Relaxed structures from a DFT study of an adlayer of OH on Al/Cu-terminated η2-CuAl(001) (axes b < c < a)

They can include metastable forms and reference structures, such as a clean host or a free molecule. Learned potentials proposed many of the starting structures, and made any amorphous part.

A slab (Al60Cu55HO), relaxed in rev-vdW-DF2 with the first 80 atoms held:
117
Lattice="11.861 0 0 -5.7262 10.3872 0 0 0 27.5" pbc="T T F"
Al 3.222 1.439 6
Cu 5.719 1.651 6.026
Al -0.295 3.516 6
Cu 2.202 3.728 6.026
Al 8.048 5.594 6
Cu -1.315 5.806 6.026
Al 4.531 7.671 6
Cu 7.028 7.883 6.026
Al 1.013 9.749 6
Cu 3.511 9.961 6.026
Al 8.217 1.863 6.053
Al 4.699 3.94 6.053
Al 1.182 6.018 6.053
Al -2.335 8.095 6.053
Al 6.008 10.173 6.053
Cu 1.074 1.818 7.314
Cu 9.417 3.895 7.314
Cu 5.9 5.973 7.314
Cu 2.382 8.05 7.314
Cu -1.135 10.128 7.314
Cu 10.333 1.429 7.399
Cu 6.815 3.507 7.399
Cu 3.298 5.584 7.399
Cu -0.219 7.662 7.399
Cu -3.737 9.739 7.399
Al 5.745 1.694 8.638
Al 2.228 3.772 8.638
Al -1.29 5.849 8.638
Al 7.054 7.926 8.638
Al 3.536 10.004 8.638
Al 2.954 0.985 8.86
Al -0.563 3.063 8.86
Al 7.78 5.14 8.86
Al 4.263 7.217 8.86
Al 0.745 9.295 8.86
Al 0.163 0.276 9.083
Al 8.507 2.353 9.083
Al 4.989 4.431 9.083
Al 1.472 6.508 9.083
Al -2.046 8.586 9.083
Cu 7.436 0.541 10.321
Cu 3.919 2.618 10.321
Cu 0.401 4.696 10.321
Cu -3.116 6.773 10.321
Cu 5.227 8.851 10.321
Cu 4.834 0.152 10.406
Cu 1.317 2.229 10.406
Cu -2.201 4.307 10.406
Cu 6.143 6.384 10.406
Cu 2.625 8.462 10.406
Al 9.552 0.107 11.668
Cu 0.189 0.319 11.694
Al 2.686 0.531 11.72
Al 6.035 2.185 11.668
Cu 8.532 2.397 11.694
Al -0.832 2.608 11.72
Al 2.517 4.262 11.668
Cu 5.015 4.474 11.694
Al 7.512 4.686 11.72
Al -1 6.34 11.668
Cu 1.497 6.551 11.694
Al 3.995 6.763 11.72
Al -4.518 8.417 11.668
Cu -2.02 8.629 11.694
Al 0.477 8.841 11.72
Cu 7.404 0.486 12.982
Cu 3.886 2.564 12.982
Cu 0.369 4.641 12.982
Cu -3.148 6.718 12.982
Cu 5.195 8.796 12.982
Cu 4.802 0.097 13.067
Cu 1.284 2.175 13.067
Cu -2.233 4.252 13.067
Cu 6.111 6.33 13.067
Cu 2.593 8.407 13.067
Al 0.214 0.362 14.305
Al 8.557 2.44 14.305
Al 5.04 4.517 14.305
Al 1.523 6.595 14.305
Al -1.995 8.672 14.305
Al 2.271 3.837 14.534
Al -1.247 5.912 14.535
Al 7.099 7.998 14.54
Al 3.619 10.061 14.511
Al 5.72 1.732 14.569
Al 7.823 5.213 14.725
Al 0.777 9.296 14.72
Al 2.964 1.058 14.781
Al -0.545 3.104 14.782
Al 4.295 7.257 14.756
Cu 7.657 0.893 15.934
Cu 6.749 3.402 15.919
Cu 10.182 1.303 16.137
Cu 3.202 5.439 16.08
Cu -0.309 7.523 16.077
Cu -3.792 9.608 16.098
Cu 0.624 5.109 16.203
Cu -2.849 7.209 16.185
Cu 5.499 9.294 16.19
Cu 4.23 3.058 16.261
Al 0.596 0.999 17.109
Al 5.419 5.135 17.104
Al 1.881 7.231 17.113
Al -1.569 9.355 17.126
Cu 7.858 5.263 17.219
Cu 0.843 9.481 17.234
Cu 3.138 1.167 17.306
Cu -0.573 3.173 17.315
Al 1.977 3.371 17.3
Al -1.589 5.376 17.281
Cu 4.351 7.373 17.252
Al 6.831 7.524 17.301
Al 3.293 9.63 17.273
Al 5.816 1.502 17.539
Al 8.626 2.855 17.463
O 7.252 2.193 18.698
H 7.519 1.557 19.39

A slab (Al60Cu55HO), relaxed in rev-vdW-DF2 with the first 80 atoms held:
117
Lattice="11.861 0 0 -5.7262 10.3872 0 0 0 27.5" pbc="T T F"
Al 3.222 1.439 6
Cu 5.719 1.651 6.026
Al -0.295 3.516 6
Cu 2.202 3.728 6.026
Al 8.048 5.594 6
Cu -1.315 5.806 6.026
Al 4.531 7.671 6
Cu 7.028 7.883 6.026
Al 1.013 9.749 6
Cu 3.511 9.961 6.026
Al 8.217 1.863 6.053
Al 4.699 3.94 6.053
Al 1.182 6.018 6.053
Al -2.335 8.095 6.053
Al 6.008 10.173 6.053
Cu 1.074 1.818 7.314
Cu 9.417 3.895 7.314
Cu 5.9 5.973 7.314
Cu 2.382 8.05 7.314
Cu -1.135 10.128 7.314
Cu 10.333 1.429 7.399
Cu 6.815 3.507 7.399
Cu 3.298 5.584 7.399
Cu -0.219 7.662 7.399
Cu -3.737 9.739 7.399
Al 5.745 1.694 8.638
Al 2.228 3.772 8.638
Al -1.29 5.849 8.638
Al 7.054 7.926 8.638
Al 3.536 10.004 8.638
Al 2.954 0.985 8.86
Al -0.563 3.063 8.86
Al 7.78 5.14 8.86
Al 4.263 7.217 8.86
Al 0.745 9.295 8.86
Al 0.163 0.276 9.083
Al 8.507 2.353 9.083
Al 4.989 4.431 9.083
Al 1.472 6.508 9.083
Al -2.046 8.586 9.083
Cu 7.436 0.541 10.321
Cu 3.919 2.618 10.321
Cu 0.401 4.696 10.321
Cu -3.116 6.773 10.321
Cu 5.227 8.851 10.321
Cu 4.834 0.152 10.406
Cu 1.317 2.229 10.406
Cu -2.201 4.307 10.406
Cu 6.143 6.384 10.406
Cu 2.625 8.462 10.406
Al 9.552 0.107 11.668
Cu 0.189 0.319 11.694
Al 2.686 0.531 11.72
Al 6.035 2.185 11.668
Cu 8.532 2.397 11.694
Al -0.832 2.608 11.72
Al 2.517 4.262 11.668
Cu 5.015 4.474 11.694
Al 7.512 4.686 11.72
Al -1 6.34 11.668
Cu 1.497 6.551 11.694
Al 3.995 6.763 11.72
Al -4.518 8.417 11.668
Cu -2.02 8.629 11.694
Al 0.477 8.841 11.72
Cu 7.404 0.486 12.982
Cu 3.886 2.564 12.982
Cu 0.369 4.641 12.982
Cu -3.148 6.718 12.982
Cu 5.195 8.796 12.982
Cu 4.802 0.097 13.067
Cu 1.284 2.175 13.067
Cu -2.233 4.252 13.067
Cu 6.111 6.33 13.067
Cu 2.593 8.407 13.067
Al 0.214 0.362 14.305
Al 8.557 2.44 14.305
Al 5.04 4.517 14.305
Al 1.523 6.595 14.305
Al -1.995 8.672 14.305
Al 5.79 1.766 14.54
Al 2.31 3.829 14.511
Al 7.097 7.993 14.534
Al 3.579 10.066 14.536
Al -1.315 5.887 14.569
Al -0.531 3.064 14.72
Al 0.788 9.368 14.725
Al 2.986 1.025 14.756
Al 7.79 5.213 14.782
Al 4.282 7.259 14.782
Cu 0.622 5.048 15.934
Cu -0.286 7.557 15.919
Cu 10.243 1.29 16.077
Cu 6.76 3.376 16.099
Cu 3.146 5.459 16.138
Cu -3.833 9.594 16.08
Cu 7.703 0.977 16.185
Cu 4.19 3.063 16.191
Cu 5.45 9.264 16.203
Cu -2.805 7.213 16.26
Al 0.573 0.999 17.113
Al 8.982 3.122 17.127
Al 5.422 5.154 17.11
Al -1.617 9.29 17.105
Cu -0.467 3.248 17.234
Cu 0.822 9.417 17.219
Cu 3.042 1.141 17.251
Al 5.522 1.291 17.301
Al 1.984 3.398 17.272
Cu 7.964 5.322 17.306
Cu 4.253 7.328 17.315
Al 6.803 7.526 17.299
Al 3.236 9.529 17.28
Al -1.223 5.655 17.538
Al 1.588 7.009 17.468
O 0.214 6.347 18.698
H 0.482 5.705 19.385

A slab (Al60Cu55HO), relaxed in rev-vdW-DF2 with the first 80 atoms held:
117
Lattice="11.861 0 0 -5.7262 10.3872 0 0 0 27.5" pbc="T T F"
Al 3.222 1.439 6
Cu 5.719 1.651 6.026
Al -0.295 3.516 6
Cu 2.202 3.728 6.026
Al 8.048 5.594 6
Cu -1.315 5.806 6.026
Al 4.531 7.671 6
Cu 7.028 7.883 6.026
Al 1.013 9.749 6
Cu 3.511 9.961 6.026
Al 8.217 1.863 6.053
Al 4.699 3.94 6.053
Al 1.182 6.018 6.053
Al -2.335 8.095 6.053
Al 6.008 10.173 6.053
Cu 1.074 1.818 7.314
Cu 9.417 3.895 7.314
Cu 5.9 5.973 7.314
Cu 2.382 8.05 7.314
Cu -1.135 10.128 7.314
Cu 10.333 1.429 7.399
Cu 6.815 3.507 7.399
Cu 3.298 5.584 7.399
Cu -0.219 7.662 7.399
Cu -3.737 9.739 7.399
Al 5.745 1.694 8.638
Al 2.228 3.772 8.638
Al -1.29 5.849 8.638
Al 7.054 7.926 8.638
Al 3.536 10.004 8.638
Al 2.954 0.985 8.86
Al -0.563 3.063 8.86
Al 7.78 5.14 8.86
Al 4.263 7.217 8.86
Al 0.745 9.295 8.86
Al 0.163 0.276 9.083
Al 8.507 2.353 9.083
Al 4.989 4.431 9.083
Al 1.472 6.508 9.083
Al -2.046 8.586 9.083
Cu 7.436 0.541 10.321
Cu 3.919 2.618 10.321
Cu 0.401 4.696 10.321
Cu -3.116 6.773 10.321
Cu 5.227 8.851 10.321
Cu 4.834 0.152 10.406
Cu 1.317 2.229 10.406
Cu -2.201 4.307 10.406
Cu 6.143 6.384 10.406
Cu 2.625 8.462 10.406
Al 9.552 0.107 11.668
Cu 0.189 0.319 11.694
Al 2.686 0.531 11.72
Al 6.035 2.185 11.668
Cu 8.532 2.397 11.694
Al -0.832 2.608 11.72
Al 2.517 4.262 11.668
Cu 5.015 4.474 11.694
Al 7.512 4.686 11.72
Al -1 6.34 11.668
Cu 1.497 6.551 11.694
Al 3.995 6.763 11.72
Al -4.518 8.417 11.668
Cu -2.02 8.629 11.694
Al 0.477 8.841 11.72
Cu 7.404 0.486 12.982
Cu 3.886 2.564 12.982
Cu 0.369 4.641 12.982
Cu -3.148 6.718 12.982
Cu 5.195 8.796 12.982
Cu 4.802 0.097 13.067
Cu 1.284 2.175 13.067
Cu -2.233 4.252 13.067
Cu 6.111 6.33 13.067
Cu 2.593 8.407 13.067
Al 0.214 0.362 14.305
Al 8.557 2.44 14.305
Al 5.04 4.517 14.305
Al 1.523 6.595 14.305
Al -1.995 8.672 14.305
Al 5.785 1.764 14.53
Al -1.248 5.918 14.531
Al 7.095 7.996 14.533
Al 3.577 10.073 14.533
Al 2.241 3.796 14.596
Al 3.003 1.012 14.737
Al -0.564 3.119 14.737
Al 4.297 7.275 14.748
Al 7.806 5.194 14.757
Al 0.779 9.345 14.757
Cu 3.225 5.459 16.03
Cu 10.26 1.292 16.072
Cu 6.734 3.374 16.073
Cu -0.296 7.527 16.073
Cu -3.821 9.608 16.072
Cu 7.693 0.986 16.182
Cu 4.154 3.071 16.161
Cu 0.684 5.122 16.163
Cu -2.851 7.213 16.183
Cu 5.497 9.306 16.193
Al 0.628 1.063 17.11
Al 8.945 3.079 17.11
Al 5.395 5.136 17.143
Al 1.895 7.209 17.137
Al -1.621 9.32 17.111
Cu 3.051 1.169 17.224
Cu -0.448 3.235 17.224
Al 5.509 1.337 17.31
Cu 7.877 5.297 17.263
Al -1.489 5.468 17.311
Cu 4.358 7.377 17.25
Al 6.826 7.537 17.301
Cu 0.837 9.457 17.264
Al 3.307 9.618 17.302
Al 2.089 3.535 17.631
O 2.475 4.184 19.203
H 2.218 3.707 20.006

A slab (Al60Cu55H3O3), relaxed in rev-vdW-DF2 with the first 80 atoms held:
121
Lattice="11.861 0 0 -5.7262 10.3872 0 0 0 27.5" pbc="T T F"
Al 3.222 1.439 6
Cu 5.719 1.651 6.026
Al -0.295 3.516 6
Cu 2.202 3.728 6.026
Al 8.048 5.594 6
Cu -1.315 5.806 6.026
Al 4.531 7.671 6
Cu 7.028 7.883 6.026
Al 1.013 9.749 6
Cu 3.511 9.961 6.026
Al 8.217 1.863 6.053
Al 4.699 3.94 6.053
Al 1.182 6.018 6.053
Al -2.335 8.095 6.053
Al 6.008 10.173 6.053
Cu 1.074 1.818 7.314
Cu 9.417 3.895 7.314
Cu 5.9 5.973 7.314
Cu 2.382 8.05 7.314
Cu -1.135 10.128 7.314
Cu 10.333 1.429 7.399
Cu 6.815 3.507 7.399
Cu 3.298 5.584 7.399
Cu -0.219 7.662 7.399
Cu -3.737 9.739 7.399
Al 5.745 1.694 8.638
Al 2.228 3.772 8.638
Al -1.29 5.849 8.638
Al 7.054 7.926 8.638
Al 3.536 10.004 8.638
Al 2.954 0.985 8.86
Al -0.563 3.063 8.86
Al 7.78 5.14 8.86
Al 4.263 7.217 8.86
Al 0.745 9.295 8.86
Al 0.163 0.276 9.083
Al 8.507 2.353 9.083
Al 4.989 4.431 9.083
Al 1.472 6.508 9.083
Al -2.046 8.586 9.083
Cu 7.436 0.541 10.321
Cu 3.919 2.618 10.321
Cu 0.401 4.696 10.321
Cu -3.116 6.773 10.321
Cu 5.227 8.851 10.321
Cu 4.834 0.152 10.406
Cu 1.317 2.229 10.406
Cu -2.201 4.307 10.406
Cu 6.143 6.384 10.406
Cu 2.625 8.462 10.406
Al 9.552 0.107 11.668
Cu 0.189 0.319 11.694
Al 2.686 0.531 11.72
Al 6.035 2.185 11.668
Cu 8.532 2.397 11.694
Al -0.832 2.608 11.72
Al 2.517 4.262 11.668
Cu 5.015 4.474 11.694
Al 7.512 4.686 11.72
Al -1 6.34 11.668
Cu 1.497 6.551 11.694
Al 3.995 6.763 11.72
Al -4.518 8.417 11.668
Cu -2.02 8.629 11.694
Al 0.477 8.841 11.72
Cu 7.404 0.486 12.982
Cu 3.886 2.564 12.982
Cu 0.369 4.641 12.982
Cu -3.148 6.718 12.982
Cu 5.195 8.796 12.982
Cu 4.802 0.097 13.067
Cu 1.284 2.175 13.067
Cu -2.233 4.252 13.067
Cu 6.111 6.33 13.067
Cu 2.593 8.407 13.067
Al 0.214 0.362 14.305
Al 8.557 2.44 14.305
Al 5.04 4.517 14.305
Al 1.523 6.595 14.305
Al -1.995 8.672 14.305
Al 5.792 1.775 14.535
Al -1.273 5.97 14.518
Al 2.267 3.757 14.558
Al 7.141 7.95 14.561
Al -0.571 3.105 14.661
Al 7.832 5.146 14.738
Al 4.284 7.229 14.658
Al 3.467 9.989 14.66
Al 3.001 1.018 14.767
Al 0.727 9.384 14.856
Cu 10.276 1.328 15.925
Cu 0.588 5.029 15.919
Cu 3.206 5.458 15.91
Cu 5.474 9.178 15.932
Cu 6.699 3.373 16.1
Cu -3.879 9.648 16.099
Cu 4.134 3.092 16.249
Cu -2.871 7.262 16.237
Cu -0.218 7.484 16.19
Cu 7.749 0.94 16.339
Al 8.924 3.073 17.094
Al 5.34 5.308 17.055
Cu 4.009 7.561 17.11
Al -1.583 9.335 17.056
Cu -0.471 3.198 17.157
Cu 7.802 5.353 17.215
Cu 1.595 9.028 17.224
Cu 2.942 1.194 17.294
Al 5.508 1.258 17.262
Al -1.527 5.456 17.262
Al 0.385 0.878 17.464
Al 1.979 3.575 17.506
Al 6.754 7.665 17.524
Al 1.771 6.573 17.561
Al 3.874 10.006 17.667
O 11.065 0.125 18.761
O 1.937 5.077 18.762
O 6.715 8.327 19.176
H 5.78 9.706 19.186
H 1.277 4.964 19.472
H 7.045 7.807 19.923

A slab (Al60Cu55H3O3), relaxed in rev-vdW-DF2 with the first 80 atoms held:
121
Lattice="11.861 0 0 -5.7262 10.3872 0 0 0 27.5" pbc="T T F"
Al 3.222 1.439 6
Cu 5.719 1.651 6.026
Al -0.295 3.516 6
Cu 2.202 3.728 6.026
Al 8.048 5.594 6
Cu -1.315 5.806 6.026
Al 4.531 7.671 6
Cu 7.028 7.883 6.026
Al 1.013 9.749 6
Cu 3.511 9.961 6.026
Al 8.217 1.863 6.053
Al 4.699 3.94 6.053
Al 1.182 6.018 6.053
Al -2.335 8.095 6.053
Al 6.008 10.173 6.053
Cu 1.074 1.818 7.314
Cu 9.417 3.895 7.314
Cu 5.9 5.973 7.314
Cu 2.382 8.05 7.314
Cu -1.135 10.128 7.314
Cu 10.333 1.429 7.399
Cu 6.815 3.507 7.399
Cu 3.298 5.584 7.399
Cu -0.219 7.662 7.399
Cu -3.737 9.739 7.399
Al 5.745 1.694 8.638
Al 2.228 3.772 8.638
Al -1.29 5.849 8.638
Al 7.054 7.926 8.638
Al 3.536 10.004 8.638
Al 2.954 0.985 8.86
Al -0.563 3.063 8.86
Al 7.78 5.14 8.86
Al 4.263 7.217 8.86
Al 0.745 9.295 8.86
Al 0.163 0.276 9.083
Al 8.507 2.353 9.083
Al 4.989 4.431 9.083
Al 1.472 6.508 9.083
Al -2.046 8.586 9.083
Cu 7.436 0.541 10.321
Cu 3.919 2.618 10.321
Cu 0.401 4.696 10.321
Cu -3.116 6.773 10.321
Cu 5.227 8.851 10.321
Cu 4.834 0.152 10.406
Cu 1.317 2.229 10.406
Cu -2.201 4.307 10.406
Cu 6.143 6.384 10.406
Cu 2.625 8.462 10.406
Al 9.552 0.107 11.668
Cu 0.189 0.319 11.694
Al 2.686 0.531 11.72
Al 6.035 2.185 11.668
Cu 8.532 2.397 11.694
Al -0.832 2.608 11.72
Al 2.517 4.262 11.668
Cu 5.015 4.474 11.694
Al 7.512 4.686 11.72
Al -1 6.34 11.668
Cu 1.497 6.551 11.694
Al 3.995 6.763 11.72
Al -4.518 8.417 11.668
Cu -2.02 8.629 11.694
Al 0.477 8.841 11.72
Cu 7.404 0.486 12.982
Cu 3.886 2.564 12.982
Cu 0.369 4.641 12.982
Cu -3.148 6.718 12.982
Cu 5.195 8.796 12.982
Cu 4.802 0.097 13.067
Cu 1.284 2.175 13.067
Cu -2.233 4.252 13.067
Cu 6.111 6.33 13.067
Cu 2.593 8.407 13.067
Al 0.214 0.362 14.305
Al 8.557 2.44 14.305
Al 5.04 4.517 14.305
Al 1.523 6.595 14.305
Al -1.995 8.672 14.305
Al 5.792 1.778 14.535
Al -1.274 5.969 14.519
Al 2.266 3.752 14.566
Al 7.142 7.949 14.565
Al -0.573 3.105 14.656
Al 7.832 5.145 14.736
Al 4.283 7.235 14.659
Al 3.464 9.988 14.663
Al 3.004 1.018 14.77
Al 0.727 9.387 14.854
Cu 10.274 1.327 15.923
Cu 0.589 5.029 15.929
Cu 3.21 5.464 15.897
Cu 5.473 9.177 15.933
Cu 6.698 3.375 16.099
Cu -3.877 9.651 16.097
Cu -0.222 7.49 16.182
Cu 7.75 0.941 16.343
Cu 4.128 3.102 16.261
Cu -2.871 7.271 16.252
Al 5.348 5.318 17.041
Al 8.922 3.075 17.096
Cu -0.481 3.199 17.146
Cu 4.008 7.556 17.122
Al -1.577 9.344 17.051
Cu 7.809 5.355 17.212
Cu 1.602 9.025 17.218
Cu 2.942 1.198 17.301
Al 5.509 1.266 17.262
Al -1.522 5.459 17.262
Al 0.386 0.883 17.459
Al 1.95 3.56 17.523
Al 1.752 6.566 17.549
Al 6.741 7.663 17.535
Al 3.881 10.003 17.671
O 11.073 0.13 18.76
O 1.915 5.066 18.756
O 6.695 8.302 19.196
H 5.798 9.711 19.175
H 2.624 5.145 19.424
H -4.432 8.139 19.806

A slab (Al60Cu55H3O3), relaxed in rev-vdW-DF2 with the first 80 atoms held:
121
Lattice="11.861 0 0 -5.7262 10.3872 0 0 0 27.5" pbc="T T F"
Al 3.222 1.439 6
Cu 5.719 1.651 6.026
Al -0.295 3.516 6
Cu 2.202 3.728 6.026
Al 8.048 5.594 6
Cu -1.315 5.806 6.026
Al 4.531 7.671 6
Cu 7.028 7.883 6.026
Al 1.013 9.749 6
Cu 3.511 9.961 6.026
Al 8.217 1.863 6.053
Al 4.699 3.94 6.053
Al 1.182 6.018 6.053
Al -2.335 8.095 6.053
Al 6.008 10.173 6.053
Cu 1.074 1.818 7.314
Cu 9.417 3.895 7.314
Cu 5.9 5.973 7.314
Cu 2.382 8.05 7.314
Cu -1.135 10.128 7.314
Cu 10.333 1.429 7.399
Cu 6.815 3.507 7.399
Cu 3.298 5.584 7.399
Cu -0.219 7.662 7.399
Cu -3.737 9.739 7.399
Al 5.745 1.694 8.638
Al 2.228 3.772 8.638
Al -1.29 5.849 8.638
Al 7.054 7.926 8.638
Al 3.536 10.004 8.638
Al 2.954 0.985 8.86
Al -0.563 3.063 8.86
Al 7.78 5.14 8.86
Al 4.263 7.217 8.86
Al 0.745 9.295 8.86
Al 0.163 0.276 9.083
Al 8.507 2.353 9.083
Al 4.989 4.431 9.083
Al 1.472 6.508 9.083
Al -2.046 8.586 9.083
Cu 7.436 0.541 10.321
Cu 3.919 2.618 10.321
Cu 0.401 4.696 10.321
Cu -3.116 6.773 10.321
Cu 5.227 8.851 10.321
Cu 4.834 0.152 10.406
Cu 1.317 2.229 10.406
Cu -2.201 4.307 10.406
Cu 6.143 6.384 10.406
Cu 2.625 8.462 10.406
Al 9.552 0.107 11.668
Cu 0.189 0.319 11.694
Al 2.686 0.531 11.72
Al 6.035 2.185 11.668
Cu 8.532 2.397 11.694
Al -0.832 2.608 11.72
Al 2.517 4.262 11.668
Cu 5.015 4.474 11.694
Al 7.512 4.686 11.72
Al -1 6.34 11.668
Cu 1.497 6.551 11.694
Al 3.995 6.763 11.72
Al -4.518 8.417 11.668
Cu -2.02 8.629 11.694
Al 0.477 8.841 11.72
Cu 7.404 0.486 12.982
Cu 3.886 2.564 12.982
Cu 0.369 4.641 12.982
Cu -3.148 6.718 12.982
Cu 5.195 8.796 12.982
Cu 4.802 0.097 13.067
Cu 1.284 2.175 13.067
Cu -2.233 4.252 13.067
Cu 6.111 6.33 13.067
Cu 2.593 8.407 13.067
Al 0.214 0.362 14.305
Al 8.557 2.44 14.305
Al 5.04 4.517 14.305
Al 1.523 6.595 14.305
Al -1.995 8.672 14.305
Al 5.793 1.775 14.535
Al 7.153 7.998 14.519
Al -1.314 5.937 14.564
Al 3.505 10.032 14.558
Al -0.563 3.086 14.657
Al 2.247 3.702 14.663
Al 7.76 5.188 14.737
Al 4.303 7.231 14.661
Al 0.752 9.353 14.767
Al 3.041 1.013 14.856
Cu 10.266 1.289 15.909
Cu 0.568 5.071 15.931
Cu 3.237 5.485 15.924
Cu 5.429 9.176 15.919
Cu 6.754 3.34 16.101
Cu -0.23 7.496 16.095
Cu 7.747 0.958 16.247
Cu -2.802 7.225 16.247
Cu -3.893 9.655 16.19
Cu 4.117 3.086 16.341
Al -1.611 9.36 17.05
Cu -0.145 3.012 17.111
Al 9.102 3.08 17.058
Al 5.417 5.145 17.094
Cu 2.306 1.606 17.221
Cu 7.955 5.263 17.212
Cu 4.337 7.364 17.156
Al 5.48 1.28 17.263
Al 6.824 7.53 17.262
Cu 0.933 9.387 17.295
Al -1.374 5.446 17.529
Al 1.893 6.996 17.46
Al 3.485 9.691 17.506
Al 0.073 0.572 17.56
Al 2.062 4.072 17.67
O 1.803 5.602 18.761
O 4.818 10.384 18.76
H 0.882 5.607 19.181
O -0.781 5.719 19.184
H 5.035 9.76 19.479
H -1.34 6.143 19.852

A slab (Al60Cu55H3O3), relaxed in rev-vdW-DF2 with the first 80 atoms held:
121
Lattice="11.861 0 0 -5.7262 10.3872 0 0 0 27.5" pbc="T T F"
Al 3.222 1.439 6
Cu 5.719 1.651 6.026
Al -0.295 3.516 6
Cu 2.202 3.728 6.026
Al 8.048 5.594 6
Cu -1.315 5.806 6.026
Al 4.531 7.671 6
Cu 7.028 7.883 6.026
Al 1.013 9.749 6
Cu 3.511 9.961 6.026
Al 8.217 1.863 6.053
Al 4.699 3.94 6.053
Al 1.182 6.018 6.053
Al -2.335 8.095 6.053
Al 6.008 10.173 6.053
Cu 1.074 1.818 7.314
Cu 9.417 3.895 7.314
Cu 5.9 5.973 7.314
Cu 2.382 8.05 7.314
Cu -1.135 10.128 7.314
Cu 10.333 1.429 7.399
Cu 6.815 3.507 7.399
Cu 3.298 5.584 7.399
Cu -0.219 7.662 7.399
Cu -3.737 9.739 7.399
Al 5.745 1.694 8.638
Al 2.228 3.772 8.638
Al -1.29 5.849 8.638
Al 7.054 7.926 8.638
Al 3.536 10.004 8.638
Al 2.954 0.985 8.86
Al -0.563 3.063 8.86
Al 7.78 5.14 8.86
Al 4.263 7.217 8.86
Al 0.745 9.295 8.86
Al 0.163 0.276 9.083
Al 8.507 2.353 9.083
Al 4.989 4.431 9.083
Al 1.472 6.508 9.083
Al -2.046 8.586 9.083
Cu 7.436 0.541 10.321
Cu 3.919 2.618 10.321
Cu 0.401 4.696 10.321
Cu -3.116 6.773 10.321
Cu 5.227 8.851 10.321
Cu 4.834 0.152 10.406
Cu 1.317 2.229 10.406
Cu -2.201 4.307 10.406
Cu 6.143 6.384 10.406
Cu 2.625 8.462 10.406
Al 9.552 0.107 11.668
Cu 0.189 0.319 11.694
Al 2.686 0.531 11.72
Al 6.035 2.185 11.668
Cu 8.532 2.397 11.694
Al -0.832 2.608 11.72
Al 2.517 4.262 11.668
Cu 5.015 4.474 11.694
Al 7.512 4.686 11.72
Al -1 6.34 11.668
Cu 1.497 6.551 11.694
Al 3.995 6.763 11.72
Al -4.518 8.417 11.668
Cu -2.02 8.629 11.694
Al 0.477 8.841 11.72
Cu 7.404 0.486 12.982
Cu 3.886 2.564 12.982
Cu 0.369 4.641 12.982
Cu -3.148 6.718 12.982
Cu 5.195 8.796 12.982
Cu 4.802 0.097 13.067
Cu 1.284 2.175 13.067
Cu -2.233 4.252 13.067
Cu 6.111 6.33 13.067
Cu 2.593 8.407 13.067
Al 0.214 0.362 14.305
Al 8.557 2.44 14.305
Al 5.04 4.517 14.305
Al 1.523 6.595 14.305
Al -1.995 8.672 14.305
Al 2.277 3.856 14.543
Al -1.237 5.847 14.55
Al 3.634 10.063 14.522
Al 5.68 1.691 14.645
Al 7.787 5.156 14.638
Al 7.037 7.997 14.564
Al 0.782 9.306 14.715
Al 2.955 1.112 14.836
Al -0.523 3.08 14.767
Al 4.266 7.26 14.758
Cu 6.761 3.399 15.928
Cu -2.918 7.094 15.901
Cu 7.654 0.886 15.952
Cu -0.355 7.551 15.968
Cu -3.732 9.603 16.006
Cu 10.198 1.315 16.137
Cu 3.205 5.45 16.12
Cu 0.617 5.152 16.212
Cu 5.538 9.308 16.269
Cu 4.231 3.012 16.35
Al 0.69 1.03 17.018
Al 5.455 5.178 17.11
Cu 7.896 5.264 17.118
Al 1.8 7.32 17.07
Cu 3.813 0.616 17.187
Cu 0.427 9.607 17.206
Cu -0.551 3.242 17.291
Al 2 3.365 17.284
Cu 4.35 7.415 17.258
Al 3.203 9.637 17.255
Al 8.736 2.943 17.452
Al -1.521 5.596 17.487
Al 6.983 7.595 17.476
Al 6.022 1.693 17.649
Al -1.993 8.513 17.784
O 7.455 2.299 18.784
O -1.43 6.961 18.814
O -3.707 8.339 18.801
H -4.021 9.211 19.11
H 7.753 1.662 19.461
H -2.022 6.811 19.577
